We ran r2SCAN on hcp Ru asymmetric 70° GB (10 -6 -4 1)/(8 -6 -2 -9) with interstitial H (MLFF-screened site, rank 1 out of 112 counting from the most stable, areal solute concentration 0.99 atoms/nm²) (remark: not checked against measurements) and found that its impurity segregation energy from the most stable site in the ruthenium bulk (negative if the impurity is bound) is -0.42 eV.